oxygen vacancy near the a-Hf0.5Zr0.5O2/a-SiO2 interface, 5.6 Å deep in the a-Hf0.5Zr0.5O2 layer measured from interface 1, bonded to 3 Zr by hybrid DFT (HSE06) (remark: one site in one model; the glass itself may hold the carrier; not converged with the cell's size; this method missed its lab check; includes rebonding) => vertical CTL (0 → -1) referenced to the VBM of a-Hf0.5Zr0.5O2 5.56 eV, E_relax after vertical transition (0 → -1) 0.92 eV, vertical CTL (-1 → 0) referenced to the VBM of a-Hf0.5Zr0.5O2 3.59 eV, E_relax after vertical transition (-1 → 0) 1.04 eV, total mass-weighted displacement, 0/-1 15.1 amu^½ Å